First-principles data

formula; space group; theory; result
Pr3CBr5; P-1, #2; r²SCAN+rVV10; "NN C–C separation 1.40 Å; shortest Pr–C bond length 2.33 Å; shortest Pr–Br bond length 2.89 Å"
hafnium selenide HfSe; P-6m2, #187; DFT (r2SCAN); shortest Hf–Se bond length 2.72 Å
NaLa2IrO6; P21/c; DFT (r2SCAN); "shortest Ir–O bond length 1.93 Å; shortest Na–O bond length 2.24 Å; shortest La–O bond length 2.38 Å"
zirconium phosphide Zr3P; P4_2/n, #86; DFT (r2SCAN); shortest Zr–P bond length 2.69 Å